{"formula": "AlCTi₂", "sg": "P6₃/mmc", "case": "Sc diffusing by the vacancy mechanism, replacing aluminum, with an aluminum-site vacancy as its partner", "xc": "RPBE on r2SCAN geometries", "remark": "the same calculation in r2SCAN missed its lab check; a structure wasn't relaxed in its final electronic state", "activation energy of diffusion at a fixed vacancy concentration [eV]": 0.94}
{"formula": "an O vacancy near the interface of HfO2/SiO2 on Si(001) (model 2)", "case": "3.1 Å into the amorphous HfO2 from interface 3, the second interface of SiO2 with HfO2, at a site bonded to 3 Hf", "xc": "hybrid DFT (HSE06)", "remark": "one site in one model", "net spin moment (charge state 0) [μB]": 0.00, "shortest distance across the vacancy, Hf-Hf (charge state 0) [Å]": 3.23}
{"formula": "a-In–Ga–Zn–O with cation ratio In:Ga:Zn = 1:1:4", "case": "O atom (neighbours Ga at 1.88 Å (which has 4 O), Zn at 1.95 Å (4 O), In at 2.16 Å (6 O)), quenched sample no. 6, free of defects, convolved with a 1 eV broadening function, energies calibrated on the observed peak of ZnO", "xc": "r2SCAN with a full core hole", "remark": "such values missed their lab check; a learned potential made the glass", "onset of the O K-edge absorption (where the cross-section reaches 0.25 Mb) [eV]": 531.82, "centroid of the O K-edge absorption (over 528 to 548 eV) [eV]": 538.42, "peak energy of the O K-edge absorption (1st of 2 peaks) [eV]": 533.5, "peak energy of the O K-edge absorption (2nd of 2 peaks) [eV]": 538.1}
{"formula": "α-quartz O₂Si", "case": "Tc at the Si position, μ_tot(q = +1) = 2 μB, μ_tot(q = 0) = 1 μB", "xc": "hybrid DFT (HSE06)", "remark": "the spin is unsure", "transition level above valence band (+1/0) [eV]": 3.43, "transition level below conduction band (+1/0) [eV]": 4.39}